Simulation summary

Task: estimate the LAK on r²SCAN geometries result for a Zn atom (bonded to 4 O and 1 H; to 4 O without the defect; 1.69 Å from the defect) at interstitial H (charge -1; as H on metal; nearest metals Zn at 1.6 Å, Zn at 1.7 Å, Zn at 3.2 Å, Zn at 3.2 Å and Zn at 3.2 Å) in amorphous In-Zn oxide (In:Zn = 1:2) (remark: such values missed their lab check; a learned potential made the glass; usually not the lowest form at this charge).
Answer: ⁶⁷Zn quadrupole coupling constant (C_Q) -17.1 MHz

Task: estimate the HSE06 on r²SCAN geometries result for a Zn atom (with a share of the trapped electrons; neighbours O at 1.94, 2.01 and 2.22 Å; nearest metal Zn at 2.32 Å; 2.02 Å from the defect) at an O vacancy holding one H (charge -1; as H on metal; the missing O was bonded to 5 Zn; nearest metals Zn at 2.0 Å, Zn at 2.0 Å, Zn at 2.2 Å, Zn at 2.4 Å and Zn at 2.5 Å) in amorphous Ga-Zn mixed oxide with a molar Ga-to-Zn ratio of 1:5 (remark: such values missed their lab check; a learned potential made the glass; it may ionize in a larger cell; metals trap two of the electrons, and in HSE06 such forms are almost never as stable as charge +1).
Answer: ⁶⁷Zn quadrupole coupling constant (C_Q) 25.3 MHz and quadrupolar asymmetry parameter ηQ 0.70